| compound | system | theory | remark | ¹⁷O NMR quadrupolar coupling parameter C_Q [MHz] | η (EFG) |
|---|---|---|---|---|---|
| underdense amorphous InGaZnO$_4$ of density 5.24 g/cm³ | O atom (bonded to 2 In and 1 Zn at 1.97 to 2.06 Å), defect-free, melt-quenched sample 7 | DFT-r2SCAN | such values missed their lab check; a learned potential made the glass | 2.95 | 0.63 |